Computed values

GGA-PBE run on AgCoNiAl3 [P3m1, #156] finished: calculated bandgap = 0.00 eV
MACE-MPA-0+D3(BJ) (machine-learned potential) run on BaScAlB2O7 [R3, #146] finished: average volume per atom = 16.3 Å3/atom
GGA-PBEsol run on HfSnO4 [Cmmm, #65], neutral antisite tin on the hafnium sublattice, 24-site supercell, all Δμ = 0 relative to the elemental phases (remark: doubtful: it includes the strain energy of another functional's geometry) finished: E_f = 5.74 eV
GGA-PBEsol run on Sr5Ta2Nb2O15 [P-3m1] finished: calculated bandgap = 3.11 eV
PET-MAD-S 1.6+D3(BJ) (machine-learned potential) run on Sb2SSeTe [R3m], sheet, 1 layer finished: formation enthalpy = -0.18 eV/atom
MACE-MPA-0 (machine-learned potential) run on Pb3SSeTe(11-20) slab [P3m1, #156], t_film = 6.4 Å finished: E_surf = 0.36 J m⁻²
GGA-PBE run on Ta2As3P [C2/m, #12] finished: average volume per atom = 17.8 Å3/atom
r²SCAN run on NaH(110) slab [Fm-3m, #225], t_film = 11.9 Å finished: electron affinity (EA) = 0.91 eV